Q: What does PET-OMat-S (machine-learned potential) give for a 2D slab of TaS2 (tantalum disulfide) (+1% biaxial strain in its plane) (remark: without LO-TO splitting)?
A: The highest optical phonon frequency at Γ is 391 cm^-1.

Task: estimate the GFN1-xTB (tight binding) result for a 2D slab of MoSe2 (molybdenum diselenide) (remark: without LO-TO splitting).
Answer: highest optical phonon frequency at Γ 302 cm^-1